C2 In1 Sc4 Sn1 (P-6m2, no. 187) / PBEsol / elastic constant C33: 184.5 GPa / elastic constant C44: 52.69 GPa / Poisson's ratio (Hill average): 0.236 / longitudinal speed of sound in a polycrystal: 5.901 km/s / transverse speed of sound in a polycrystal: 3.470 km/s / elastic Debye temperature: 437.7 K
Cd1 Cl6 In2 Sr1 (R3, no. 146), in the CaIn<sub>2</sub>CdCl<sub>6</sub> lattice / PBEsol / elastic constant C33: 22.37 GPa / elastic constant C44: 6.70 GPa / Poisson's ratio (Hill average): 0.442 / longitudinal speed of sound in a polycrystal: 2.924 km/s / transverse speed of sound in a polycrystal: 0.942 km/s / elastic Debye temperature: 105.3 K
Ti2Co3Si (P63/mmc) / HSE06 / elastic constant C33: 419.6 GPa / elastic constant C44: 34.28 GPa / Poisson's ratio (Hill average): 0.334 / longitudinal speed of sound in a polycrystal: 6.952 km/s / transverse speed of sound in a polycrystal: 3.469 km/s / elastic Debye temperature: 507.5 K
KGaBiH (P3m1) / r2SCAN / elastic constant C33: 27.01 GPa / elastic constant C44: 13.72 GPa / Poisson's ratio (Hill average): 0.223 / longitudinal speed of sound in a polycrystal: 3.033 km/s / transverse speed of sound in a polycrystal: 1.810 km/s / elastic Debye temperature: 201.4 K
Hf1 Ni4 S4 (I-42m, no. 121) / PBEsol / elastic constant C33: 156.6 GPa / elastic constant C44: 28.56 GPa / Poisson's ratio (Hill average): 0.383 / longitudinal speed of sound in a polycrystal: 5.044 km/s / transverse speed of sound in a polycrystal: 2.199 km/s / elastic Debye temperature: 293.2 K
NaZnP (P-6m2) / HSE06 / elastic constant C33: 52.85 GPa / elastic constant C44: 5.54 GPa / Poisson's ratio (Hill average): 0.295
In1 O6 Sb1 Sc2 (R3, no. 146), in the Sc<sub>2</sub>BiSbO<sub>6</sub> lattice / PBEsol / elastic constant C33: 113.0 GPa / elastic constant C44: 39.17 GPa / Poisson's ratio (Hill average): 0.222 / longitudinal speed of sound in a polycrystal: 5.088 km/s / transverse speed of sound in a polycrystal: 3.042 km/s / elastic Debye temperature: 418.9 K
Ge4 N8 Si1 Sn1 (I-4, no. 82) / PBEsol / elastic constant C33: 250.7 GPa / elastic constant C44: 125.8 GPa / Poisson's ratio (Hill average): 0.297 / Vickers hardness (empirical estimate): 13.23 GPa / longitudinal speed of sound in a polycrystal: 7.343 km/s / transverse speed of sound in a polycrystal: 3.948 km/s
H12 N3 O1 P1 Si6 (R3m, no. 160) / rVV10 / elastic constant C33: 21.64 GPa / elastic constant C44: 7.47 GPa / Poisson's ratio (Hill average): 0.279
CoNi2Al3 (P-3m1) / PBEsol / elastic constant C33: 360.2 GPa / elastic constant C44: 60.08 GPa / Poisson's ratio (Hill average): 0.329 / longitudinal speed of sound in a polycrystal: 6.642 km/s / transverse speed of sound in a polycrystal: 3.352 km/s / elastic Debye temperature: 494.4 K
As1 Fr1 K1 Na1 (P-3m1, no. 164) / HSE06 / elastic constant C33: 2.49 GPa / elastic constant C44: 2.20 GPa / Poisson's ratio (Hill average): 0.192 / longitudinal speed of sound in a polycrystal: 1.793 km/s / transverse speed of sound in a polycrystal: 1.107 km/s / elastic Debye temperature: 104.8 K
Ni1 Ru2 Si2 Sn1 (P4/mmm, no. 123) / PBEsol / elastic constant C33: 300.5 GPa / elastic constant C44: 48.26 GPa / Poisson's ratio (Hill average): 0.363 / longitudinal speed of sound in a polycrystal: 5.615 km/s / transverse speed of sound in a polycrystal: 2.602 km/s / elastic Debye temperature: 367.7 K
Al1 Hf1 Ti1 (P6<sub>3</sub>/mmc, no. 194) / r2SCAN / elastic constant C33: 257.0 GPa / elastic constant C44: 63.92 GPa / Poisson's ratio (Hill average): 0.279 / longitudinal speed of sound in a polycrystal: 5.122 km/s / transverse speed of sound in a polycrystal: 2.836 km/s / elastic Debye temperature: 357.5 K
Fe2 Ni1 Si1 (P4/mmm, no. 123) / r2SCAN / elastic constant C33: 309.3 GPa / elastic constant C44: 81.63 GPa / largest spin moment on one atom: 2.584 μB
Al1 Co2 Ga2 (P-3m1, no. 164), in the Co<sub>2</sub>AlSi<sub>2</sub> lattice / HSE06 / elastic constant C33: 590.4 GPa / elastic constant C44: 68.97 GPa / Poisson's ratio (Hill average): 0.329 / longitudinal speed of sound in a polycrystal: 6.876 km/s / transverse speed of sound in a polycrystal: 3.475 km/s / elastic Debye temperature: 508.6 K
Mg4 S1 Sn2 Te5 (P3m1, no. 156) / PBEsol / elastic constant C33: 79.88 GPa / elastic constant C44: 33.82 GPa / Poisson's ratio (Hill average): 0.271 / longitudinal speed of sound in a polycrystal: 4.066 km/s / transverse speed of sound in a polycrystal: 2.280 km/s / elastic Debye temperature: 254.1 K
Ca1 S1 Se1 Y1 (P4mm, no. 99) / r2SCAN / elastic constant C33: 177.5 GPa / elastic constant C44: 35.05 GPa / Poisson's ratio (Hill average): 0.233 / longitudinal speed of sound in a polycrystal: 5.646 km/s / transverse speed of sound in a polycrystal: 3.330 km/s / elastic Debye temperature: 385.0 K
Cr1 Mo1 Ni2 Ti4 (P4/mmm, no. 123) / r2SCAN (remark: doubtful: the cells may be in different spin or electronic states, so their differences needn't come from the stated change) / elastic constant C33: 286.8 GPa / elastic constant C44: 48.23 GPa
GaAl2C (P63/mmc) / r2SCAN / elastic constant C33: 253.8 GPa / elastic constant C44: 21.57 GPa / Poisson's ratio (Hill average): 0.288
In2 Ru1 Zr6 (P-62m, no. 189) / HSE06 / elastic constant C33: 165.4 GPa / elastic constant C44: 52.77 GPa / Poisson's ratio (Hill average): 0.325 / longitudinal speed of sound in a polycrystal: 4.644 km/s / transverse speed of sound in a polycrystal: 2.364 km/s / elastic Debye temperature: 282.0 K
Ag1 Pd8 (I4/mmm, no. 139) / PBEsol / elastic constant C33: 234.6 GPa / elastic constant C44: 83.82 GPa / Poisson's ratio (Hill average): 0.366 / longitudinal speed of sound in a polycrystal: 4.730 km/s / transverse speed of sound in a polycrystal: 2.175 km/s / elastic Debye temperature: 297.5 K
Ag1 Ir5 (P4/mmm, no. 123) / r2SCAN / elastic constant C33: 384.1 GPa / elastic constant C44: 135.5 GPa / Poisson's ratio (Hill average): 0.281 / longitudinal speed of sound in a polycrystal: 4.888 km/s / transverse speed of sound in a polycrystal: 2.697 km/s / elastic Debye temperature: 364.6 K
calcium orthosilicate (I4/mmm, no. 139), external pressure of 16 GPa / HSE06 / elastic constant C33: 437.1 GPa / elastic constant C44: 117.0 GPa / Poisson's ratio (Hill average): 0.263 / longitudinal speed of sound in a polycrystal: 10.00 km/s / transverse speed of sound in a polycrystal: 5.675 km/s / elastic Debye temperature: 877.8 K
Be1 Mg1 Mn2 Te4 (R3m, no. 160) / r2SCAN (remark: not the ground state) / elastic constant C33: 82.52 GPa / elastic constant C44: 12.29 GPa / largest spin moment on one atom: 4.586 μB / Poisson's ratio (Hill average): 0.344 / longitudinal speed of sound in a polycrystal: 3.750 km/s / transverse speed of sound in a polycrystal: 1.828 km/s